| crystal | space group | case | theory | result |
|---|---|---|---|---|
| Ca₃Ni₄ | P-6m2 | - | r²SCAN | heat of formation -0.03 eV/atom |
| K₂VO(SeO₄)₂ | Cc | - | r2SCAN+U+rVV10 | bulk modulus B0 33 GPa |
| MoPO₄ | P-1 | - | r2SCAN+U | magnetic moment per atom 0.00 μ_B/atom |
| Mn₂TiSn | Fm-3m | - | r²SCAN | magnetic moment per atom 1.28 μ_B/atom |
| Al2RuO5 | C2/c | - | r²SCAN | calculated smallest direct gap 0.84 eV |
| Ni2S3 | Pmmn | - | r2SCAN+rVV10 | magnetic moment per atom 0.00 μ_B/atom |
| LiBa2Al(BF4)2F6 | R3 | (10-14) surface | r²SCAN | γ_surf 0.42 J m-2 |
| Y₂Mo₂O₇ | I4₁/a | - | r2SCAN+U | modulus of rigidity (G) 92 GPa; modulus of elasticity in tension 239 GPa |
| Eu₃Cu₂Se₄ | C2/c | - | r²SCAN | maximum on-site magnetic moment 6.87 μB; μ_0M_s 1.11 T; FM stabilisation energy against the most favourable competing order 6 meV per magnetic atom |
| Ru₂Cu₃ | P2/m | - | PET-MAD, harmonic, on a structure that the potential relaxed and DFT didn't | lowest zone-center optical phonon frequency (MLIP, imaginary shown as negative) 5 cm⁻¹; highest Γ-point phonon frequency without LO-TO splitting (machine-learning potential) 276 cm⁻¹; lowest phonon frequency at cell-doubling wavevectors from a machine-learning potential (negative if imaginary) 3 cm⁻¹; largest imaginary phonon frequency from a machine-learning potential (given as negative, 0 if none) 0 cm⁻¹; maximum phonon frequency (machine-learning potential) 276 cm⁻¹; mean phonon frequency ⟨ω⟩ (MLIP) 172 cm⁻¹ |
| Cs₃W₂Br₉ | P6₃/mmc | - | HSEsol | average volume per atom 33.1 A^3/atom |
| CaCoGe | P4/nmm | - | r²SCAN | ρ 4.98 g/cm^3; decomposition energy (negative if stable) 73 meV/atom; cohesive energy 3.99 eV/atom; density of states at the Fermi energy 0.42 per eV per atom |
| HfMo₂Mn | P1 | - | r²SCAN | maximum on-site magnetic moment 3.71 μB; μ_0M_s 0.06 T; modulus of the electron spin polarization P(EF) 4 % |
| CaSiAs₂S₆ | P1 | - | r²SCAN | average volume per atom 26.1 A^3/atom |
| MgNiBO₄ | Pnma | - | r2SCAN+U | heat of formation -2.25 eV/atom |
| V₉Fe₄B₂ | Cmmm | - | r²SCAN | ρ 6.62 g/cm^3; decomposition energy (negative if stable) 51 meV/atom; cohesive energy 5.15 eV/atom; density of states at the Fermi energy 0.57 per eV per atom |
| Mo₂B₂O₉ | C2 | - | derived from the RPA on formation and cohesion (on r2SCAN's orbitals) | random-phase approximation (RPA) formation energy E_f normalized per O atom -2.99 eV |
| TaO2(NO3) | P21/c | - | r2SCAN+rVV10 | calculated energy gap 3.02 eV |
| MnIrB | Pm | - | r²SCAN | magnetic moment per atom 0.16 μ_B/atom |
| Co₂Mo₅N₈ | P2/c | - | r²SCAN | bulk modulus B0 271 GPa |
| Nb₃Pd₄C₃ | P4/nmm | - | r²SCAN | average volume per atom 13.0 A^3/atom |
| Be₂(BO₃)(NO₃) | P1 | - | HSE | calculated energy gap 5.75 eV |
| magnesium thioaluminate | R-3m | - | r2SCANh | magnetic moment per atom 0.00 μ_B/atom |
| EuTiCr₃As₅ | P3m1 | - | r²SCAN | magnetic moment per atom 0.00 μ_B/atom |
| BiNbSe₄ | P3 | - | r2SCAN+rVV10 | ρ 6.57 g/cm^3; decomposition energy (negative if stable) 31 meV/atom; density of states at the Fermi energy 0.19 per eV per atom |
| BiSc₂Se₅ | C2/m | - | r2SCAN+rVV10 | ρ 5.51 g/cm^3; decomposition energy (negative if stable) 77 meV/atom; cohesive energy 4.36 eV/atom |
| Ru4GeAs3 | R3 | - | r²SCAN | average volume per atom 15.5 A^3/atom |
| Y₂Zn₂TaN₅ | R-3m | - | r²SCAN | ρ 7.41 g/cm^3; decomposition energy (negative if stable) 274 meV/atom; cohesive energy 5.23 eV/atom |
| FeRhSb | F-43m | (211) surface plane | r²SCAN | γ_surf 1.27 J m-2 |
| TiMo₃Sn₂ | P4/mbm | - | r²SCAN | average volume per atom 18.9 A^3/atom |
| LaAgMgSe3 | C2/m | - | r2SCAN+rVV10 | ρ 5.89 g/cm^3; decomposition energy (negative if stable) 63 meV/atom; cohesive energy 4.34 eV/atom |
| FeNi₂ | Cmmm | (001) surface plane | r²SCAN | γ_surf 2.59 J m-2 |